Simulation summary

harmonic transition-state theory on rev-vdW-DF2 run on dissociation of adsorbed Ru(cyclo[CH2CHCHCHCHCH])(C6H6) into Ru(C6H6)* and cyclo[CH2CHCHCHCHCH]* on Ru(10-15) (remark: this method missed its lab check on barriers; an adsorbate's ring lies on the surface, and has nearly left its metal) finished: log10 of the forward rate constant in s⁻¹ (200 °C) = 7.7, log10 of the forward rate constant in s⁻¹ (300 °C) = 8.7, log10 of the forward rate constant in s⁻¹ (400 °C) = 9.4
DD-RSH-CAM run on HfZrO4 in Cmmm, Cd on Hf's site finished: distance from the Cd atom to its nearest neighbour, O (charge -2) = 2.22 Å, displacement of the Cd atom from the lattice site (charge -2) = 0.00 Å
r²SCAN run on B-Ta2O5 in C2/c, Pd on Ta's site (remark: the spin is unsure; this charge state isn't settled) finished: local moment on the Pd atom (charge +2, in its PAW sphere) = 0.31 μB, local moment on the Pd atom (charge +1, in its PAW sphere) = 0.18 μB, local moment on the Pd atom (charge 0, in its PAW sphere) = 0.10 μB, local moment on the Pd atom (charge -2, in its PAW sphere) = 0.63 μB, local moment on the Pd atom (charge -3, in its PAW sphere) = 1.36 μB
RPBE//r2SCAN+rVV10 run on β-Si3N4(0001) (NH2: 6.0 nm⁻², NH: 6.0 nm⁻²), etch step (*N)2(*NH)TiF + HF(g) + H2O(g) → (*N)2TiF2···*NH2 + H2O(g) (HF adding across the Ti-N back bond (to *NH), with H2O as the proton's relay; Ti in place of the reacting Si atom), A_cell = 1.50 nm² (remark: r2SCAN+rVV10 missed its lab check on barriers; a lower path may exist) finished: activation barrier (from the adsorbed state) = 1.24 eV, reverse barrier (from an intermediate) = 0.83 eV
HSE06 ΔSCF on r2SCAN geometries run on alpha-aluminum(III) oxide, substitutional Ca impurity at the Al site adjacent to a substitutional C impurity at the Al site, charge -2, atom: O with 1 C at 1.32 Å, 2 Al at 1.94 to 2.11 Å and 1 Ca at 2.14 Å, 1.3 Å from the defect (remark: such values missed their lab check) finished: core-level O 1s binding-energy shift (relative to the perfect crystal) = 0.81 eV
HSE run on hexagonal gallium mononitride, substitutional Ge impurity at the Ga site adjacent to a substitutional Ca impurity at the Ga site, lowest-energy configuration for each charge state (remark: its two charges lie on unlike sites or axes; not checked against measurements) finished: transition level above valence band (+1/0) = 0.19 eV, pressure coefficient of the transition level's height above the valence band (+1/0) = -3 meV/GPa, pressure coefficient of the transition level's depth below the conduction band (+1/0) = 41 meV/GPa
r2SCAN+rVV10 run on Q³ α-cristobalite SiO2(101) surface (4.9 SiOH nm⁻²), band of the bend of OH bonded to Si (mixed with the Si-O stretch of OH bonded to Si; motion of the slab's own bonds; the higher in wavenumber of 2 such; one mode per cell) at the reacting site before the step O-HfCl3* + glycol → O-HfCl2(OCH2CH2OH)* + HCl (earlier: HfCl4 binds at O-H and loses Cl as HCl), 1.6 nm² per periodic cell (remark: not checked against measurements) finished: infrared intensity (per cell, field normal to the surface) = 2.6 km/mol
r2SCAN+rVV10 run on WS2 (tungsten(IV) sulfide) in #194, 2H polytype, [0001] uniaxial tension, all other stress components zero (remark: not checked against measurements) finished: engineering tensile strain at the peak stress = 10 %